tetragonal YB$_2$C$_2$ (101) surface (I4/mcm), film thickness 10.6 Å | WC | calculated energy gap 0.00 eV; vs observed: bulk YB2C2 (phase not stated): band gap = 0 eV (a metal, no gap)
monoclinic Sc$_8$RuCu$_2$ (C2/m) | r2SCAN+SOC | E$_f$ -0.29 eV/atom
cubic Mg$_3$Au$_4$Sn (Im$\bar{3}$m), Sb atom occupying a Sn lattice site, substituted fraction x = 1/4 | HISS | density of electronic states g(E) within roughly 0.4 eV on either side of the Fermi level 0.225 states/eV per atom
orthorhombic Ba$_7$YAu$_2$Ga$_2$ (Imma), pair in the far arrangement | r2SCAN meta-GGA (remark: doubtful) | pair association energy (negative favors association) 0.197 eV
Hf2TiC2 (C2/m) | HSE06 hybrid DFT | calculated energy gap 0.00 eV
Tl4NiPtBr8 (I4/mmm) | r2SCAN+rVV10 (remark: doubtful: it includes the strain energy of another functional's geometry) | alloy formation enthalpy from the P4/mmm parent compounds Tl$_2$PtBr$_4$ and Tl$_2$NiBr$_4$ -0.884 meV per atom
tetragonal RhCu$_4$Al$_5$ (101) surface (P4/m), film thickness 10.9 Å | r2SCAN meta-GGA | mean nearest-neighbour (NN) spacing 2.480 Å | film thickness measured between the outermost atomic centers 10.08 Å | separation of the closest pair of atoms 2.410 Å
RbHS (R3m), (11-20) surface, 15.5 Å film | MVS | E$_{vac}$ − E$_{VBM}$ 4.96 eV
orthorhombic CoTeO$_3$ (Pnma) | rev-vdW-DF2 (remark: not the ground state) | maximum site-projected spin moment 2.560 Bohr magnetons
hexagonal Y$_3$PtAl$_3$Si$_2$ (P$\bar{6}$2m), neutral Y antisite on the Al site, 27-atom simulation cell | HISS | density of electronic states g(E) within roughly 0.4 eV on either side of the Fermi level 0.304 states/eV per atom
tetragonal ZrOTe (P4/nmm) | HSE06+D3 | unit cell dimension a 3.625 Å | lattice parameter c 9.025 Å | ρ$_{calc}$ 6.574 g cm⁻³ | mean nearest-neighbour (NN) spacing 2.465 Å | average layer-to-layer distance 9.025 Å
YHf2N3 (P-3m1) | PET-OMAD-S (machine-learned potential) | min. optical phonon freq. at Γ (imag. as negative) 108.3 cm-1
orthorhombic CaInAlS$_4$ (Cmcm), neutral Ca antisite on the In site, 28-atom supercell, elemental reference states | TM (remark: doubtful: it includes the strain energy of another functional's geometry) | E$_f$ -1.41 eV
tetragonal NiIn$_3$ (100) surface (P4$_2$/mnm), film thickness 16.9 Å | HSEsol (remark: doubtful: it includes the strain energy of another functional's geometry) | E$_{surf}$ 0.91 J m-2
rhombohedral Sn$_3$Si$_4$Ge$_7$ (R3), neutral vacant Si site (site 1 of 2), 28-atom supercell, elemental reference states | PET-OMat-S (machine-learned potential) | E$_f$ 2.17 eV
monoclinic Ga$_6$PNAs$_3$Sb (Pm) | DFT (PBEsol) | E$_f$ -0.21 eV/atom
tetragonal BaGd$_2$PdO$_5$ (101) surface (P4/mbm), film thickness 8.7 Å | r2SCAN meta-GGA | E$_{vac}$ − E$_{CBM}$ 3.11 eV
tetragonal SiS$_2$ | DD-r2SCANH | calculated largest energy gap near the Fermi level 4.838 eV | calculated electronic gap between occupied and empty levels 4.838 eV
SrCo4Ge6 (I-42m), (001) surface, 8.5 Å film | HSE06 hybrid DFT | calculated energy gap 0.21 eV
trigonal Sn$_3$PtS$_3$Se$_5$ (P3m1), Bi atom occupying a Sn lattice site (site 2 of 3), substituted fraction x = 1/9 | r2SCAN+rVV10 | energy of substitution 1.09 eV
MgNi3 (P63/mmc), (0001) surface, 4.1 Å film | HSE06 hybrid DFT | calculated energy gap 0.00 eV
Al2PAs (R-3m) | r2SCAN meta-GGA | density of electronic states g(E) within roughly 0.4 eV on either side of the Fermi level 0.279 states/eV per atom
trigonal PtSbSe (11$\bar{2}$0) surface (P3m1), film thickness 15.5 Å | r2SCAN+SOC | work function φ 5.00 eV
monoclinic PbSnSSe (Pm), sheet, layer number N = 1 | HISS | calculated energy gap 1.51 eV
Cu2InBi2Se2O4 (I4/mmm), Sn substituting for In, 1 in 4 | DFT-LDA (remark: doubtful: it includes the strain energy of another functional's geometry) | energy of substitution 0.34 eV
rhombohedral YSc$_2$AlN$_4$ (R$\bar{3}$m), neutral Al antisite on the Y site, 32-atom supercell, elemental reference states | DFT (PBEsol) | E$_f$ 1.76 eV
tetragonal CaPd$_2$Zn$_2$ (100) surface (I4/mmm), film thickness 4.1 Å | r2SCAN+D3(BJ)-ATM | work function φ 3.87 eV
triclinic Ti$_{13}$Mo$_{13}$Si$_2$C$_{24}$ (P1), middle impurity pair | r2SCAN meta-GGA | shortest Si–Si distance 2.955 Å
tetragonal SiSn (001) surface (P4$_3$22), 4.5 Å slab, dangling bonds saturated with H | HSE06 hybrid DFT | calculated energy gap 3.05 eV
Sr3Al2P4 (C2/c), Ti substituting for Al, 12.5% Ti | r2SCAN meta-GGA | cell spin magnetic moment 1 Bohr magnetons | maximum site-projected spin moment 0.658 Bohr magnetons
Y5SnSe4 (I4/m), (100) surface, 18.3 Å film | SevenNet-0 (machine-learned potential) | E$_{surf}$ 0.65 J m-2
Pd4BiAs3 (Imm2), (100) surface, 9.7 Å film | rev-vdW-DF2 | calculated energy gap 0.00 eV